Calculated properties

At the ωB97M-V//ωB97X-D3(BJ) level, gaseous Si(nPr)F2 (name: difluoro(propyl)silicon) shows a root-mean-square radius of the orbital emptied by vertical ionization of 1.7 Å.

At the ωB97M-V//ωB97X-D3(BJ) level, gaseous GaMe(SiMe3) (name: methyl(trimethylsilyl)gallium) shows a root-mean-square radius of the orbital emptied by vertical ionization of 2.0 Å.

At the ωB97M-V//ωB97X-D3(BJ) level, gaseous Si(GeH3)F3 (name: trifluoro(germyl)silane) shows a root-mean-square radius of the orbital emptied by vertical ionization of 1.8 Å.

According to ωB97M-V//ωB97X-D3(BJ), gaseous La(vinyl)Cl2 (name: dichloro(vinyl)lanthanum) has a root-mean-square radius of the orbital emptied by vertical ionization of 1.6 Å.

According to ωB97M-V//ωB97X-D3(BJ), gaseous Ti(SiCl3)Cl3 (name: trichloro(trichlorosilyl)titanium) has a root-mean-square radius of the orbital emptied by vertical ionization of 2.0 Å.

At the ωB97M-V//ωB97X-D3(BJ) level, gaseous AlMe(SiH3) (name: methyl(silyl)aluminium) shows a root-mean-square radius of the orbital emptied by vertical ionization of 2.0 Å.

According to ωB97M-V//ωB97X-D3(BJ), gaseous Si(nBu)F2 (name: butyldifluorosilicon) has a root-mean-square radius of the orbital emptied by vertical ionization of 1.7 Å.

At the ωB97M-V//ωB97X-D3(BJ) level, gaseous ZnH(SiMe3) (name: hydrido(trimethylsilyl)zinc) shows a root-mean-square radius of the orbital emptied by vertical ionization of 2.2 Å.